Simulation summary

crystal	space group	system	theory	result
Sn₂HgBi₂ (001)	P-1	17.2 Å slab	DFT-HSE06	D(E) averaged from about 0.2 eV below to about 0.2 eV above EF 0.392 states/eV per atom
PtPdNi₂	R-3m	-	DFT-PBEsol	D(E) averaged from about 0.2 eV below to about 0.2 eV above EF 1.515 states/eV per atom; average Fermi velocity 2.938 10⁵ m/s; spin polarization near EF -71.04 %; isotropic shear modulus μ (Hill approximation) 96.06 GPa; modulus of elasticity (Hill average) 253.0 GPa; elastic stiffness constant C11 376.8 GPa